Simulation summary

r²SCAN+rVV10 predicts that orthorhombic ScAlN2(010) [wurtzite (10-10)] with a monoclinic TaON(100) overlayer has a work of separation of 1.93 J m⁻², a shortest interatomic distance across the interface of 2.06 Å and an interface dipole potential step ΔV of 0.947 eV. r²SCAN+rVV10 predicts that fcc Co(111) with a fcc Cu(111) overlayer has a work of separation of 4.19 J m⁻², a shortest interatomic distance across the interface of 2.53 Å and a ΔΦ (Cu relative to Co) of -0.190 eV.